In9LaCa2 in P4/mmm, #123 was studied in HSE12, where its density of states N(E) averaged over approximately EF ± 0.4 eV equals 0.401 states/eV per atom. A silicon-for-arsenic substitution in Ta4C2SbAs in P-6m2, #187 (1 in 4) was studied in r2SCAN meta-GGA, where its density of states N(E) averaged over approximately EF ± 0.4 eV equals 0.348 states/eV per atom. Within HISS, a lithium-for-gold substitution in AuCo2Si4 in R-3m, #166 (1 in 4) is found to have a density of states N(E) averaged over approximately EF ± 0.4 eV of 0.277 states/eV per atom. Within r2SCAN+SOC, an aluminum-for-tin substitution in Sn2Ta in I4/mcm, #140 (1 in 16) is found to have a density of states N(E) averaged over approximately EF ± 0.4 eV of 0.452 states/eV per atom. A nickel-for-iron substitution in FeCo2Si in P4/mmm, #123 (1 in 8) was studied in TM, where its density of states N(E) averaged over approximately EF ± 0.4 eV equals 0.508 states/eV per atom, its degree of spin polarisation around EF equals -19.03 %, its total spin magnetic moment of the cell equals 39.62 μB and its largest atomic spin magnetic moment equals 2.796 μB. Within rMS-RPBEl, a boron-for-carbon substitution (site 3 of 3) in Ti3Hf4C3N4 in R3m, #160 (16.7% B) is found to have a density of states N(E) averaged over approximately EF ± 0.4 eV of 0.300 states/eV per atom. GaIn3PSb3 in R3m, #160 was studied in DFT (PBEsol), where its density of states N(E) averaged over approximately EF ± 0.4 eV equals 0.067 states/eV per atom. Within r2SCAN meta-GGA, In8AuPd15 in Cm, #8 is found to have a density of states N(E) averaged over approximately EF ± 0.4 eV of 0.350 states/eV per atom. Within DFT (PBEsol), Sn4Ni4Ca3 in I-43m, #217 is found to have a density of states N(E) averaged over approximately EF ± 0.4 eV of 0.619 states/eV per atom. Ni4WNb3Ge4 in Pm, #6 was studied in HSE06 hybrid DFT, where its density of states N(E) averaged over approximately EF ± 0.4 eV equals 0.369 states/eV per atom and its ΔH_mix relative to NbNiGe (Pnma) and WNiGe (Pnma) equals -6.927 meV per atom. Ga3PtMg3Ge2 in P-62m, #189 was studied in TPSS, where its density of states N(E) averaged over approximately EF ± 0.4 eV equals 0.225 states/eV per atom. A neutral vacant barium site in cubic OsBaO3 (35-atom cell) was studied in DFT-LDA, where its density of states N(E) averaged over approximately EF ± 0.4 eV equals 0.662 states/eV per atom and its largest atomic spin magnetic moment equals 0.000 μB. Within DFT (PBEsol), a neutral tin antisite on the indium site in Sn2InAg5Au4 in P3m1, #156 (48-atom cell) is found to have a density of states N(E) averaged over approximately EF ± 0.4 eV of 0.297 states/eV per atom. Within HSE12s, an aluminum-for-cadmium substitution in CdNaK2F6 in I4/m, #87 (1 in 4) is found to have a density of states N(E) averaged over approximately EF ± 0.4 eV of 0.392 states/eV per atom. Fe3Ce2LaGe9 in Fmm2, #42 was studied in DFT-LDA (remark: doubtful: the average over energy may be far from the value at the Fermi level itself, and can even change the other way), where its density of states N(E) averaged over approximately EF ± 0.4 eV equals 1.306 states/eV per atom. Within mBEEF, a strontium-for-tantalum substitution in AlCo2Ta in Fm-3m, #225 (1 in 8) is found to have a density of states N(E) averaged over approximately EF ± 0.4 eV of 0.321 states/eV per atom, a degree of spin polarisation around EF of 70.08 %, a total spin magnetic moment of the cell of 13 μB and a largest atomic spin magnetic moment of 1.107 μB. MgLa2Pd2 in P4/mbm was studied in r2SCAN meta-GGA, where its density of states N(E) averaged over approximately EF ± 0.4 eV equals 0.665 states/eV per atom. A neutral yttrium self-interstitial in ScY3Ca4Te8 in R-3m, #166 (32-atom cell) was studied in HISS, where its density of states N(E) averaged over approximately EF ± 0.4 eV equals 0.443 states/eV per atom. A gold-for-copper substitution (site 1 of 2) in Cu4Ag3 in R3, #146 (1 in 16) was studied in DFT (PBEsol), where its density of states N(E) averaged over approximately EF ± 0.4 eV equals 0.288 states/eV per atom. Within DFT (PBEsol), W2TaZrC4 in P2_1/m, #11 is found to have a density of states N(E) averaged over approximately EF ± 0.4 eV of 0.294 states/eV per atom, a G_VRH of 195.8 GPa, an E_VRH of 489.0 GPa, a Hill-averaged Poisson ratio of 0.249, an aggregate compressional wave velocity VP of 6.705 km/s and an isotropic aggregate VS of 3.877 km/s. Within r2SCAN meta-GGA, a neutral vacant chromium site in AlCrTaC in P-6m2, #187 (32-atom cell) is found to have a density of states N(E) averaged over approximately EF ± 0.4 eV of 0.394 states/eV per atom, a degree of spin polarisation around EF of 7.93 % and a largest atomic spin magnetic moment of 2.016 μB. PbCdCu2Te4 in Fmm2, #42 was studied in r2SCAN meta-GGA, where its density of states N(E) averaged over approximately EF ± 0.4 eV equals 0.310 states/eV per atom. Within HSE12s, Al6Au3Co in P3m1, #156 is found to have a density of states N(E) averaged over approximately EF ± 0.4 eV of 0.173 states/eV per atom. Within BEEF-vdW, Sc7As2Te2 in Imm2 (remark: doubtful: the average over energy may be far from the value at the Fermi level itself, and can even change the other way) is found to have a density of states N(E) averaged over approximately EF ± 0.4 eV of 1.023 states/eV per atom. A neutral palladium self-interstitial in Sn4In2PdSr2 in I4/mmm, #139 (36-atom cell) was studied in DFT (PBEsol), where its density of states N(E) averaged over approximately EF ± 0.4 eV equals 0.462 states/eV per atom. CoZr6Se2 in P31m, #157 was studied in r2SCAN meta-GGA, where its density of states N(E) averaged over approximately EF ± 0.4 eV equals 0.660 states/eV per atom. Within HSE06 hybrid DFT, Ni substituting for Ir (next to 3 Al and 6 Th) in ThIrAl in P31m (1 in 9) is found to have a density of states N(E) averaged over approximately EF ± 0.4 eV of 0.485 states/eV per atom. A palladium-for-cobalt substitution in A15 CoV3 (1 in 8) was studied in optB88-vdW (remark: doubtful: the average over energy may be far from the value at the Fermi level itself, and can even change the other way), where its density of states N(E) averaged over approximately EF ± 0.4 eV equals 1.149 states/eV per atom. Within r2SCAN+D3(BJ)-ATM, neutral xenon at an interstitial site in CsTe2O6 in Fd-3m, #227 (36-atom cell) (remark: doubtful: the cells may differ in a second way, such as a distortion that only some of them made, so their differences needn't come from the stated change) is found to have a density of states N(E) averaged over approximately EF ± 0.4 eV of 0.011 states/eV per atom. A bromine-for-oxygen substitution in copper(II) oxide in P4_2/mmc, #131 (1 in 16) was studied in HISS, where its density of states N(E) averaged over approximately EF ± 0.4 eV equals 0.240 states/eV per atom. Within DFT (PBEsol), Pd8AuSn2 in Immm is found to have a density of states N(E) averaged over approximately EF ± 0.4 eV of 0.468 states/eV per atom. A neutral Zn interstitial in Sr2PdZn in R3m (28-atom cell) was studied in DFT-LDA, where its density of states N(E) averaged over approximately EF ± 0.4 eV equals 0.557 states/eV per atom.